* GaP [F-43m], slip by 1/2[1-10] on (111), in the shuffle set, with 2×10²⁰ free holes per cm³: r2SCAN meta-GGA (remark: not checked against measurements) unstable stacking fault energy (relaxed only along the normal) 1578 mJ/m², fraction of the slip at the energy's maximum (relaxed only along the normal) 0.5, greatest restoring stress (relaxed only along the normal) 13.76 GPa
* Cl/Si(100)-(2×1) (1 ML, one Cl per dimer atom), surface Si atom (bonded to 3 Si, and to C of the adsorbate; 1.9 Å below the adsorbate-free surface's top heavy atom) beside reacted GaEt3 (split into C4H10ClGa (with Cl from the slab, with no bond to the surface) and C2H5 (on Si)), 0.85 nm⁻² coverage: r2SCAN on r2SCAN+rVV10 geometries (remark: other products may be lower) Bader charge of Si (ground state) 0.90 e, Bader charge of Si (with the core hole, counting its charge) -0.69 e
* amorphous Si3N4 with 4.3 NH2 and 4.3 NH per nm², etch step (*N)3SiF + H2O(g) → (*N)2SiF(OH) + *NH (H2O breaking the Si-N back bond), bonded neighbors of one Si in the initial state: F (1.59 Å), N (1.73 Å), N (1.76 Å), N (1.78 Å), lateral cell area 1.16 nm²: r2SCAN+rVV10 (remark: its edge-sharing tetrahedra may be unusually reactive; one patch of a glass that a learned potential made; one site of one small amorphous model; the surface is metastable, as it has a lower form) length of the new Si-O bond in the product 1.64 Å, length of the new N-H bond in the product 1.01 Å
* bare Pnma-NiSi(010) (shortest cell edge along b), Cl atom (bonded to Mo, and to Ni of the surface) of intact adsorbed MoCl5, 0.89 nm⁻² coverage: r2SCAN ΔSCF on r2SCAN+rVV10 geometries (remark: its lab check passed, but had no case like this; the thin slab distorts; the surface is metastable, as it has a lower form; partly dissociated, with a bond stretched by over 18%; at best metastable, as a reacted form is lower) core-level Cl 2p3/2 binding energy (from the Fermi level, calibrated to one measured line) 198.36 eV
* HF adsorbed on bare α-MoO3(010), coverage 0.77 per nm², intact: r2SCAN+rVV10 net Bader charge on the adsorbate -0.01 e, vacuum level shift on adsorption -0.03 eV
* amorphous SiO2 with 4.1 OH groups/nm², C atom (in C12H31MoN4; bonded to 3 H and C; one of 6 alike) of reacted Mo(NtBu)2(NMe2)2 (turned into C12H31MoN4 (with H from the slab, on O)), 0.34 nm⁻² coverage: HSE06 ΔSCF on r2SCAN+rVV10 geometries (remark: its lab check passed, but had no case like this; one small patch, and a learned potential made the glass; the surface is metastable, as it has a lower form; other products may be lower) core-level C 1s binding energy (from the vacuum level of the adsorbate-free surface, calibrated to one measured line) 289.88 eV
* (111) slab in vacuum with 8 cation layers cleaved from bulk cubic ZrO2 (space group P-43m), symmetry-restricted, without adsorbates: r2SCAN on r2SCAN+rVV10 geometries (remark: not checked against measurements) energy of the crystal that it was cut from relative to the bulk monoclinic (P21/c) phase 112.2 meV per cation
* H2 adsorbed on bare Rh(111), coverage 1.01 per nm², reacted: split into 2 × H (on Rh), 1 H-H bond opened: r2SCAN+rVV10 (remark: this method missed its lab check; other products may be lower) reactive adsorption energy from the gas (negative if exothermic) -1.22 eV
* polar orthorhombic (Pca21) ZrO2 with Sr on 3.12% of the cation sites and compensating vacancies on 1.56% of the O sites, (001) film at +3% biaxial strain, one quasi-random Zr31SrO63 cell, lowest unconstrained path found for polarization reversal in 32 formula units: r2SCAN+rVV10 volume per cation site (at the transition state) 35.78 Å³, calculated band gap (at the transition state) 3.90 eV
* rutile TiO2 with 2 Ti replaced by Sc and 1 oxygen vacancy in a supercell of 8 formula units, (110)-oriented film constrained to the SnO2 lattice, most stable arrangement tested, Cm phase, ideal rutile frame with a ≤ b, single-domain state at fixed strain and 0 K: DFT (PBEsol) (remark: the same calculation in r2SCAN+rVV10 missed its lab check; for one orientation of the dopants; the cell is polar, so this may be a frozen ferroelectric's response; undoped rutile TiO2 comes out much too soft) permittivity between fields of ±1 MV/cm (normal to the film) 29.9, polarization induced by 1 MV/cm (normal to the film, in the stiffer sense) 2.39 μC/cm², energy density stored at 1 MV/cm (normal to the film, in the stiffer sense) 1.16 J/cm³
* gaseous GaMe2(OSiMe3), name: dimethyl(trimethylsiloxo)gallium: ωB97M-V//ωB97X-D3(BJ) share of the extra electron's orbital in the relaxed anion that lies outside the free atoms' occupied shells 10 %, root-mean-square radius of the extra electron's orbital in the relaxed anion 2.2 Å
* pristine AlN (10-10) facet, Cl atom (bonded to Al, and to Al of the surface) of intact adsorbed AlMe2Cl, 1.08 nm⁻² coverage: r2SCAN+rVV10 (remark: at best metastable, as a reacted form is lower) bond length Cl-Al 2.36 Å, bond length Cl-Al (to the surface) 2.36 Å, height above the adsorbate-free surface's top heavy atom 2.1 Å
* atomic H adsorbed on TiN(111), with a full layer of O in the places of the next N, coverage 1.08 per nm²: r2SCAN+rVV10 (remark: an idealized termination) deformation energy of the surface 0.68 eV, interaction energy of the deformed adsorbate and surface -3.05 eV, nonlocal dispersion term of the adsorption energy -0.03 eV, zero-point energy change on adsorption 0.30 eV, highest harmonic wavenumber of the adsorbate 3670 cm-1
* the gas-phase dissociative ionization e⁻ + AlH → Al⁺ + H + 2 e⁻: B2GP-PLYP-D3(BJ)//ωB97X-D3(BJ) (remark: not checked against measurements) thermochemical threshold energy at 0 K 8.84 eV
* rutile TiO2 with 2 Ti replaced by Bi and 1 oxygen vacancy in a supercell of 16 formula units, clamped single-domain crystal at 0 K, lowest-energy atomic arrangement found, optimized at zero stress, space group Cm, referred to ideal rutile axes a ≤ b: DFT (PBEsol) (remark: the same calculation in r2SCAN+rVV10 missed its lab check; the rutile cell can't hold a distortion that may lower it; seems to include a switch that may be irreversible; the cell is polar, so this may be a frozen ferroelectric's response; undoped rutile TiO2 comes out much too soft) permittivity between fields of ±1 MV/cm (along c) 361, polarization induced by 1 MV/cm (along c, in the stiffer sense) 11.31 μC/cm², energy density stored at 1 MV/cm (along c, in the stiffer sense) 5.01 J/cm³, polarization induced by 1 MV/cm (along c, in the softer sense) 52.44 μC/cm², energy density stored at 1 MV/cm (along c, in the softer sense) 11.74 J/cm³
* bulk NiCl2 [R-3m], etch reaction NiCl2(s) + 2 Hdmae(g) → Ni(dmae)2(g) + 2 HCl(g) (dmae = 2-dimethylaminoethoxide): ωB97M-V//r2SCAN+rVV10 (remark: only r2SCAN+rVV10 has a lab check's verdict; another spin state is close in energy) overall reaction energy per atom removed 2.44 eV
* amorphous ternary oxide containing gallium and zinc in a mole ratio of 1 to 1, Zn atom (bonded to 4 O; 3.64 Å from the defect) at an O vacancy holding two H (charge +2; as one H on metal and a hydroxyl; the missing O was bonded to 2 Ga and 1 Zn; nearest metals Ga at 1.7 Å, Ga at 2.1 Å, Zn at 2.2 Å, Zn at 3.3 Å and Zn at 3.5 Å): LAK on r2SCAN geometries (remark: such values missed their lab check; a learned potential made the glass) quadrupole coupling C_Q of ⁶⁷Zn 22.9 MHz
* reaction GaCl2(NH2)(g) + e⁻ → GaCl(NH2)⁺(g) + Cl⁻(g) + e⁻: CCSD(T)//ωB97X-D3(BJ) (remark: not checked against measurements) thermochemical threshold energy at 0 K 8.31 eV
* the reaction COOH* → CO2* + H* on Co(0001): harmonic transition-state theory on rev-vdW-DF2 (remark: this method missed its lab check on barriers) log10 of the forward rate constant in s⁻¹ (200 °C) 4.9, log10 of the forward rate constant in s⁻¹ (300 °C) 6.5, log10 of the forward rate constant in s⁻¹ (400 °C) 7.5, log10 of the backward rate constant in s⁻¹ (300 °C, per site at unit coverages) 2.3
* gas-phase reaction RhCp(CO)(OH2) → RhCp(CO) + H2O: PBE0-D3(BJ) Rh-O distance to the leaving ligand in the reactant 2.206 Å, total Wiberg-Mayer bond order to the leaving ligand 0.25, relaxed force constant of the bond that breaks 88 N/m, Bader charge on the leaving ligand in the reactant 0.08 e, electronic dissociation energy to unrelaxed fragments 82 kJ/mol
* gaseous TiCl3(OSiMe3)⁺, doublet, cation of: trichloro(trimethylsiloxo)titanium: ωB97X-D3(BJ) Hirshfeld charge on the Ti atom 0.53 e, least positive Hirshfeld charge on one Cl atom -0.09 e, most positive Hirshfeld charge on one Cl atom -0.05 e, Hirshfeld charge on the trimethylsiloxo ligand 0.68 e, Hirshfeld spin population on the Ti atom 0.00, Hirshfeld spin population on each Cl atom 0.00
* bare Cu(111), ordered monolayer of the carboxylic acid C12H22O2 (R-COOH → RCOO* + ½ H2, R = undec-10-enyl): BEEF-vdW on rev-vdW-DF2 geometries (remark: this kind of calculation missed its lab check) packing density with the lowest energy per molecule (out of 3.64, 4.55 and 5.21) 3.64 molecules/nm²
* gaseous HO2, name: hydroperoxyl radical: ωB97M-V without VV10//ωB97X-D3(BJ) dipole moment 2.22 D
* beta-Ga2O3 [C2/m], As incorporated on the Ga sublattice, octahedrally coordinated Ga site, q = +2, defect density 1e20 cm⁻³, without phonon-carrier scattering, orientation-averaged: HSE06 (partly with r2SCAN force constants) + T-matrix and Boltzmann transport (remark: the same calculation in r2SCAN missed its lab check on dopants that give free carriers; the defect's scattering is probably a little low) lattice thermal conductivity at 300 K (with only the defect's force-constant change) 15.0 W/(m K)
* F-loss channel forming HfOF⁻ in DEA to gaseous HfOF2: PBE0-D3(BJ)//ωB97X-D3(BJ) (remark: not checked against measurements) thermochemical threshold energy at 0 K 4.43 eV
* amorphous InGaZnO4, O atom (bonded to 1 In, 1 Ga and 2 Zn; 2.72 Å from the defect) at interstitial H (charge -1; as a hydroxyl; nearest metals Zn at 2.3 Å, Zn at 2.5 Å, Zn at 2.6 Å, In at 2.7 Å and Ga at 3.3 Å): r2SCAN meta-GGA (remark: such values missed their lab check; a learned potential made the glass; it may ionize in a larger cell; metals trap two of the electrons, and in HSE06 such forms are almost never as stable as charge +1) quadrupole coupling C_Q of ¹⁷O 2.02 MHz, field-gradient asymmetry η 0.55
* Br-loss channel forming Pt(CO)⁻ in DEA to gaseous PtBr(CO): ωB97M-V//ωB97X-D3(BJ) (remark: not checked against measurements; unsure, as CCSD(T) disagrees) thermochemical threshold energy at 0 K 1.76 eV
* amorphous In-Ga-Zn oxide (In:Ga:Zn = 1:1:2), O atom (neighbours Zn at 1.94 Å (which has 4 O), Zn at 1.97 Å (4 O), Zn at 1.99 Å (4 O), In at 2.25 Å (6 O)), defect-free, quenched sample 3: LAK ΔSCF on r2SCAN geometries (remark: not checked against measurements; a learned potential made the glass) core-level O 1s binding-energy shift (relative to its element's mean in the defect-free film) -0.02 eV
* surface reaction TaI5* + AlH2* ⟶ TaI4* + AlH2I* on the Al-terminated Al3Ta(110) slab: harmonic transition-state theory on r2SCAN+rVV10//rev-vdW-DF2 (remark: the same calculation in rev-vdW-DF2 missed its lab check on barriers; further bonds break past the saddle) log10 of the backward rate constant in s⁻¹ (300 °C, per site at unit coverages) -3.3
* V_O defect in the interface region of a-HfO2 on a-SiO2, mixed Hf/Si coordination (1 Hf, 1 Si), 0.3 Å inside a-HfO2 from interface 1, EF at the top of the a-HfO2 valence band, μ set by molecular O2: HSE06 hybrid DFT (remark: one site in one model; not checked against measurements) formation energy (charge +1) 3.07 eV, formation energy (charge 0) 5.41 eV
* isolated neutral Si–Rh atom pair, lowest-energy electronic solution found, vs. two non-interacting atoms: scalar-relativistic MP2 (remark: not checked against measurements) interaction energy (1.8 Å apart) -4.543 eV
* gas-phase dissociation nPrNH2 → nPr + NH2, parent molecule: propylamine: B2GP-PLYP-D3(BJ)//ωB97X-D3(BJ) (remark: not checked against measurements) bond dissociation energy at 0 K 3.49 eV